Calculated properties

formula, system, method, remark, result
gas-phase conversion of BCl₃ to BCl₂OCH₂CH₃ via protonolysis by CH₃CH₂OH with release of HCl, -, PBE0-D3(BJ)//ωB97X-D3(BJ), the same calculation in ωB97M-V missed its lab check on activation energies, enthalpy of the singlet transition state relative to the separated reactants at 298 K 10.6 kJ mol⁻¹
gas-phase ligand exchange between TaHI₄ and SiH₄ to form TaH₂I₃ and SiH₃I, -, PBE0-D3(BJ)//ωB97X-D3(BJ), not checked against measurements, enthalpy of the singlet transition state relative to the separated reactants at 298 K 68.7 kJ mol⁻¹
gas-phase conversion of Si(CH₃)₂(NH₂)₂ to Si(CH₃)(NH₂)₃ via protonolysis by NH₃ with release of CH₄, -, PW6B95-D3(BJ)//ωB97X-D3(BJ), the same calculation in ωB97M-V missed its lab check on activation energies, enthalpy of the singlet transition state relative to the separated reactants at 298 K 172.0 kJ mol⁻¹
vapor-phase conversion of RhCl₃ to Rh((CH₃)₃CNH)Cl₂ by protonolysis with (CH₃)₃CNH₂ (byproduct HCl), -, PW6B95-D3(BJ)//ωB97X-D3(BJ), the same calculation in ωB97M-V missed its lab check on activation energies; a ground state's spin is unsure, "enthalpy of activation at 298 K (triplet pathway, from separated reactants) -7.0 kJ mol⁻¹"
the gas-phase protolysis SiH3N(CH3)2 + (CH3)3CNH2 → SiH3NHC(CH3)3 + HN(CH3)2, -, ωB97M-V//ωB97X-D3(BJ), this method missed its lab check on activation energies, enthalpy of the singlet transition state relative to the separated reactants at 298 K 102.7 kJ mol⁻¹
gas-phase conversion of Nb(OH)Cl₄ to Nb(OH)₂Cl₃ via protonolysis by H₂O with release of HCl, -, r2SCAN-D4//ωB97X-D3(BJ), the same calculation in ωB97M-V missed its lab check on activation energies; the saddle lies below the separated products, enthalpy of the singlet transition state relative to the separated reactants at 298 K -6.6 kJ mol⁻¹
gas-phase ligand exchange Rh(hfac)(CO)2 + SiH2I2 → RhI(CO)2 + SiH2IOC(CF3)(CHC(CF3)(O)), hfac: hexafluoroacetylacetonate, PBE0-D3(BJ)//ωB97X-D3(BJ), not checked against measurements; the saddle lies below the separated products, enthalpy of the singlet transition state relative to the separated reactants at 298 K 66.3 kJ mol⁻¹
gas-phase ligand exchange between WH₂(O)Cl₂ and SiH₄ to form WH₃(O)Cl and SiH₃Cl, -, r2SCAN-D4//ωB97X-D3(BJ) (ωB97X-V for some structures), not checked against measurements, enthalpy of the singlet transition state relative to the separated reactants at 298 K 71.8 kJ mol⁻¹
the gas-phase ligand exchange TiF4 + In(CH3)3 → Ti(CH3)F3 + In(CH3)2F, -, r2SCAN-D4//ωB97X-D3(BJ), not checked against measurements; the saddle lies below the separated products; a lower saddle may exist, enthalpy of the singlet transition state relative to the separated reactants at 298 K -8.9 kJ mol⁻¹
addition WO₂Cl₂(g) + GeH₄(g) → W(GeH₃O)(OH)Cl₂(g), -, r2SCAN-D4//ωB97X-D3(BJ), not checked against measurements; strong spin-orbit coupling is left out, enthalpy of the singlet transition state relative to the separated reactants at 298 K 195.6 kJ mol⁻¹
gas-phase oxidative addition NbCp(CO)3 + CH3OH → NbH(CH3O)Cp(CO)3, -, r2SCAN-D4//ωB97X-D3(BJ), the same calculation in ωB97M-V missed its lab check on activation energies, enthalpy of the singlet transition state relative to the separated reactants at 298 K 13.8 kJ mol⁻¹
gas-phase protolysis Pt(MeCp)(CH3)2F + HF → Pt(MeCp)(CH3)F2 + CH4, -, r2SCAN-D4//ωB97X-D3(BJ), "the same calculation in ωB97M-V missed its lab check on activation energies; part of the path wasn't followed, so the barrier may be higher", enthalpy of the singlet transition state relative to the separated reactants at 298 K 120.2 kJ mol⁻¹
gas-phase conversion of BBr₃ to BBr₂OOH via protonolysis by H₂O₂ with release of HBr, -, ωB97M-V//ωB97X-D3(BJ), this method missed its lab check on activation energies, enthalpy of the singlet transition state relative to the separated reactants at 298 K 36.8 kJ mol⁻¹
gas-phase oxygen transfer MoCp(CO)(NO) + N2O → MoOCp(CO)(NO) + N2, -, PBE0-D3(BJ)//ωB97X-D3(BJ) (ωB97X-V for some structures), the same calculation in ωB97M-V missed its lab check on activation energies; a far lower saddle may exist, enthalpy of the singlet transition state relative to the separated reactants at 298 K 1.5 kJ mol⁻¹
bimolecular oxidative-addition reaction between Pt(PF₃)₃(g) and CH₄(g) producing PtH(CH₃)(PF₃)₃(g), -, ωB97M-V//ωB97X-D3(BJ), this method missed its lab check on activation energies, enthalpy of the singlet transition state relative to the separated reactants at 298 K 126.0 kJ mol⁻¹
gas-phase conversion of WO(OH)₂F₂ to WO(OH)₃F via protonolysis by H₂O with release of HF, -, PW6B95-D3(BJ)//ωB97X-D3(BJ), the same calculation in ωB97M-V missed its lab check on activation energies; the saddle lies below the separated products, enthalpy of the singlet transition state relative to the separated reactants at 298 K 1.4 kJ mol⁻¹